Computed values

TlLi3Te3 (Pm-3m, cubic), neutral missing thallium atom, 28-atom cell, from the pure elements by MS2 (remark: doubtful: it includes the strain energy of another functional's geometry) -> defect formation enthalpy ΔH_f 1.58 eV
WGe2 (I4/mmm), neutral Ge vacancy, 48-atom cell, W-rich by r²SCAN -> defect formation enthalpy ΔH_f 1.10 eV